Calculated properties

Formula	Symmetry	Functional	Remark	Energy of mixing from CdHg5Te6 and ZnHg5Te6 in the P1 structure [meV/atom]
ZnCdHg10Te12	P1	PBEsol+D3	doubtful: it includes the strain energy of another functional's geometry	0.628